ordered Nb₀.₅Ta₀.₅B (space group Pmc2₁, No. 26)
functional: DFT-PBEsol
elastic Debye temperature θD: 655.1 K

AgCaAlTe₃ (space group P1, No. 1)
functional: SevenNet-l3i5 (machine-learned potential)
remark: doubtful
elastic Debye temperature θD: 160.2 K

TaVIr₂ (space group I-4m2, No. 119)
functional: DFT-PBEsol
elastic Debye temperature θD: 333.9 K

TaTiMo₂P₄ (space group Amm2, No. 38)
functional: DFT-PBEsol
elastic Debye temperature θD: 555.9 K

MgIn₂ZrN₄ (space group I-42m, No. 121)
functional: HSE12
elastic Debye temperature θD: 425.6 K

YInSSe (space group R3m)
functional: DFT-r2SCAN
elastic Debye temperature θD: 202.4 K

Cd₂MgSeTe₂ (space group P3m1, No. 156)
functional: DFT-PBEsol
elastic Debye temperature θD: 173.3 K

LaHf₂CoIr (space group Cmcm, No. 63)
functional: DFT-PBEsol
elastic Debye temperature θD: 207.3 K

ordered In₀.₂Ga₀.₄Al₀.₄P (space group Cm, No. 8)
functional: PET-OMat-S (machine-learned potential)
elastic Debye temperature θD: 416.2 K

Cu₃Ag (space group P-6m2, No. 187)
functional: DFT-PBEsol
elastic Debye temperature θD: 316.8 K

In2GaN2As (space group P3m1)
functional: DFT-PBEsol
elastic Debye temperature θD: 317.6 K

BaBTe3 (space group P1)
functional: DFT-PBEsol
elastic Debye temperature θD: 128.6 K
orientationally averaged effective hole mass (harmonic average): 1.201 m_0

SiGe₄C (space group P3m1, No. 156)
functional: HSEsol
elastic Debye temperature θD: 447.6 K

ordered Cs₀.₅Rb₀.₅LiHgSe₂ (space group Cmm2, No. 35)
functional: DFT-PBEsol
elastic Debye temperature θD: 138.8 K

CrCuSe₄ (space group P2/m, No. 10)
functional: MACE-MPA-0 (machine-learned potential)
elastic Debye temperature θD: 223.0 K

LaLuO₃ (space group P3m1, No. 156)
functional: DFT-PBEsol
elastic Debye temperature θD: 266.4 K

ZrNb₂C₂ (space group Immm, No. 71)
functional: DFT-PBEsol
elastic Debye temperature θD: 595.0 K

Ga₆PAs₄Sb (space group Pmm2, No. 25)
functional: PET-OMAD-S (machine-learned potential)
elastic Debye temperature θD: 305.3 K

AuAlSe₂ (space group P4₂/m, No. 84)
functional: DFT (LDA)
elastic Debye temperature θD: 127.2 K

YSi₂NbO₈ (space group I-4m2, No. 119)
functional: DFT-r2SCAN
elastic Debye temperature θD: 695.1 K

Cs₂TeO₄ (space group I4/mmm, No. 139)
functional: DFT-HSE06
elastic Debye temperature θD: 245.5 K

w-BN (space group P63mc)
functional: DFT-r2SCAN
elastic Debye temperature θD: 1940 K
measured: Debye temperature = 1400 K (wurtzite, 300 K)

YScZn₂ (space group P4/mmm, No. 123)
functional: DFT-HSE06
elastic Debye temperature θD: 352.4 K

RuPt₂Li (space group P4/mmm, No. 123)
functional: DFT-PBEsol
elastic Debye temperature θD: 344.7 K